Simulation summary

| compound | case | theory | remark | ΔE(reversed − initial), same dopant site occupancy [meV per formula unit] | c-axis spontaneous polarization, half the polarization change on switching [μC cm⁻²] |
|---|---|---|---|---|---|
| Sc-substituted polar orthorhombic HfO2 with Sc on 6.25% of cation sites and 1.56% of the O sites vacant to compensate it | (111)-oriented film at +1% epitaxial strain, biaxial, one Hf30Sc2O63 special quasirandom structure, uniform switching in which polar layers become spacers and vice versa | DFT-PBEsol | not checked against measurements | 9.4 | 48.2 |
| Pca2₁ Hf0.25Zr0.75O2 with 3.12% Ti on the cation sites | σ = 0, one Zr24Hf7TiO64 SQS supercell, coherent polarization reversal with polar/spacer layer exchange | DFT-PBEsol | not checked against measurements | 0.7 | 54.2 |
| HfO2:(Sr,Mo) in the polar Pca2₁ phase, on 3.12% and 3.12% of cation sites respectively | σ = 0, one Hf30SrMoO64 SQS supercell, coherent polarization reversal with polar/spacer layer exchange | DFT-PBEsol | not checked against measurements | 1.3 | 53.2 |
| wurtzite ZnO containing 25 at.% calcium relative to total cations | biaxially strained (-1%) (0001) film, single Zn36Ca12O48 SQS, coherent polarization reversal through the layered hexagonal phase | DFT-PBEsol | not checked against measurements | 5.1 | 77.3 |
| Pca2₁ HfO2 with 6.25% Sn on the cation sites | (001) film, +2% biaxial strain, Hf30Sn2O64 SQS cell, homogeneous polarization switching via the tetragonal phase | DFT (LDA) | not checked against measurements; the tetragonal structure is no minimum here, so the path may pass by others | 0.9 | 48.4 |